DFT results

Q: What does PET-OMat-S (machine-learned potential) give for CsTlIn2Br4 in P2/m?
A: The minimum optical phonon frequency ω_min at the Γ point (imaginary modes negative) is -34.53 cm-1.

Task: estimate the HSE06 hybrid DFT result for Zr2CrAu in Fm-3m (on the lattice of Zr2MoAu) (remark: doubtful).
Answer: minimum optical phonon frequency ω_min at the Γ point (imaginary modes negative) 72.51 cm-1

Q: What does SevenNet-l3i5 (machine-learned potential) give for rhombohedral CdY2PbO6 in R3, No. 146 (using the CdBi2PbO6 cell parameters)?
A: The minimum optical phonon frequency ω_min at the Γ point (imaginary modes negative) is 62.41 cm-1.

Task: estimate the DFT (PBEsol) result for hexagonal MgRh5 in P-62m, No. 189 ((0001) plane strained biaxially by -1%).
Answer: minimum optical phonon frequency ω_min at the Γ point (imaginary modes negative) 132.6 cm-1

Q: What does r2SCAN meta-GGA give for trigonal Ba2SrS3 in P-3m1, No. 164?
A: The minimum optical phonon frequency ω_min at the Γ point (imaginary modes negative) is 66.64 cm-1, the mean κ_lat (T = 300 K) is 4.616 W/m·K, the lattice thermal conductivity κ⊥ (normal to c) at 300 K is 4.480 W/m·K, the lattice thermal conductivity in the c direction at 300 K is 4.888 W/m·K and the isotropic average of the lattice thermal conductivity tensor at 300 K in the absence of isotopic disorder is 4.636 W/m·K.

Task: estimate the DFT (PBEsol) result for orthorhombic Ga4PAsSb2 in Pmm2, No. 25 (under uniaxial strain of +1.5% in the [010] direction).
Answer: minimum optical phonon frequency ω_min at the Γ point (imaginary modes negative) 54.65 cm-1

Q: What does DFT (PBEsol) give for MnNi2Al in Fm-3m?
A: The minimum optical phonon frequency ω_min at the Γ point (imaginary modes negative) is 171.8 cm-1.

Task: estimate the HSE06 hybrid DFT result for Sc3Co2Ga in P4/mmm (-3.6% uniaxial strain along [001], other dimensions held).
Answer: minimum optical phonon frequency ω_min at the Γ point (imaginary modes negative) 120.8 cm-1

Q: What does DFT (PBEsol) give for CsZnP in P63/mmc?
A: The minimum optical phonon frequency ω_min at the Γ point (imaginary modes negative) is 42.31 cm-1.

Q: What does EAM (force field) give for orthorhombic W2AuPd3 in Pmm2, No. 25 (under uniaxial strain of +2.4% in the [001] direction)?
A: The minimum optical phonon frequency ω_min at the Γ point (imaginary modes negative) is 27.97 cm-1.

Task: estimate the PET-OMat-S (machine-learned potential) result for tetragonal Li3UO4 in I4/mmm, No. 139 (under uniaxial strain of +1% in the [100] direction).
Answer: minimum optical phonon frequency ω_min at the Γ point (imaginary modes negative) 135.5 cm-1

Q: What does PET-OMAD-S (machine-learned potential) give for MgLu2HfO6 in R-3?
A: The minimum optical phonon frequency ω_min at the Γ point (imaginary modes negative) is 105.3 cm-1.

Q: What does r2SCAN meta-GGA give for tetragonal Ti4RhPd in P4/mmm, No. 123 ((001) plane strained biaxially by -1%)?
A: The minimum optical phonon frequency ω_min at the Γ point (imaginary modes negative) is 102.8 cm-1.

Q: What does PET-OMat-S (machine-learned potential) give for cubic ordered Al0.25In0.75Te in Pm-3m, No. 221?
A: The minimum optical phonon frequency ω_min at the Γ point (imaginary modes negative) is 17.13 cm-1.

Q: What does PET-OMat-S (machine-learned potential) give for rhombohedral In5N2PAs2 in R3m, No. 160?
A: The minimum optical phonon frequency ω_min at the Γ point (imaginary modes negative) is 32.01 cm-1.

Task: estimate the r2SCAN meta-GGA result for tetragonal Zr6WPt in I4/mmm, No. 139 (uniaxial ε_[110] = -2.4%, ε⊥ = 0).
Answer: minimum optical phonon frequency ω_min at the Γ point (imaginary modes negative) 102.0 cm-1

Q: What does DFT (PBEsol) give for tetragonal Li2InAsS4 in I-42m, No. 121?
A: The minimum optical phonon frequency ω_min at the Γ point (imaginary modes negative) is 66.20 cm-1.

Q: What does HSE06 hybrid DFT give for monoclinic Al2GaB2P5 in Cm, No. 8 (under uniaxial strain of +4.5% in the [010] direction)?
A: The minimum optical phonon frequency ω_min at the Γ point (imaginary modes negative) is 113.0 cm-1.

Q: What does r2SCAN meta-GGA give for hexagonal Pd2Ge in P-62m, No. 189?
A: The minimum optical phonon frequency ω_min at the Γ point (imaginary modes negative) is 55.35 cm-1.

Task: estimate the DFT-LDA result for trigonal In2GeSTe2 in P3m1, No. 156.
Answer: minimum optical phonon frequency ω_min at the Γ point (imaginary modes negative) 60.89 cm-1

Q: What does DFT (PBEsol) give for LaYCu4 in F-43m?
A: The minimum optical phonon frequency ω_min at the Γ point (imaginary modes negative) is 90.93 cm-1.

Task: estimate the r2SCAN meta-GGA result for Cs2KZrOH5 in I4mm.
Answer: minimum optical phonon frequency ω_min at the Γ point (imaginary modes negative) 57.66 cm-1

Q: What does MACE-MPA-0 (machine-learned potential) give for cubic LiScAgAl in F-43m, No. 216?
A: The minimum optical phonon frequency ω_min at the Γ point (imaginary modes negative) is 160.5 cm-1.

Q: What does MACE-MPA-0 (machine-learned potential) give for W5RuN6 in P-6m2?
A: The minimum optical phonon frequency ω_min at the Γ point (imaginary modes negative) is -129.7 cm-1.

Q: What does DFT (PBEsol) give for tetragonal TiPtAuAg in I-4m2, No. 119?
A: The minimum optical phonon frequency ω_min at the Γ point (imaginary modes negative) is 96.74 cm-1, the basal-plane resistivity due to electron-phonon scattering at 300 K is 46.81 uOhm cm, the ρph(300 K) along c is 101.8 uOhm cm, the total EPC strength λ is 0.315 and the mean free path of electrons at 300 K is 8.606 nm.

Task: estimate the PET-OMat-S (machine-learned potential) result for rhombohedral Cd2Zn3Se3Te2 in R3m, No. 160 ((11-20) plane strained biaxially by -1%).
Answer: minimum optical phonon frequency ω_min at the Γ point (imaginary modes negative) 11.32 cm-1

Task: estimate the CHGNet 0.3.0 (machine-learned potential) result for YGe3 in Cmcm (-2% uniaxial strain along [010]).
Answer: minimum optical phonon frequency ω_min at the Γ point (imaginary modes negative) -26.36 cm-1

Q: What does DFT (PBEsol) give for rhombohedral CsNa2LaCl6 in R3, No. 146 (using the CsNa2YCl6 cell parameters)?
A: The minimum optical phonon frequency ω_min at the Γ point (imaginary modes negative) is 43.10 cm-1, the mean clamped-ion dielectric constant is 2.792, the n∞ (orientational average) is 1.671 and the refractive index difference ne − no is -0.012.

Task: estimate the r2SCAN meta-GGA result for In2PSb in R3m (on the lattice of In2AsSb).
Answer: minimum optical phonon frequency ω_min at the Γ point (imaginary modes negative) 32.35 cm-1

Q: What does HSE06 hybrid DFT give for monoclinic Ag2HgGaF6 in C2/m, No. 12 (remark: doubtful: it relaxed to a cell whose proportions differ from the given one's by over 8%)?
A: The minimum optical phonon frequency ω_min at the Γ point (imaginary modes negative) is -38.91 cm-1.

Task: estimate the PBEsol+D3(BJ) result for CsAgS in P63/mmc.
Answer: minimum optical phonon frequency ω_min at the Γ point (imaginary modes negative) 55.12 cm-1

Task: estimate the DFT (PBEsol) result for trigonal Ga6P3As2Sb in P3m1, No. 156.
Answer: minimum optical phonon frequency ω_min at the Γ point (imaginary modes negative) 33.12 cm-1, mean κ_lat (T = 300 K) 18.54 W/m·K, lattice thermal conductivity κ⊥ (normal to c) at 300 K 22.64 W/m·K and isotropic average of the lattice thermal conductivity tensor at 300 K in the absence of isotopic disorder 18.97 W/m·K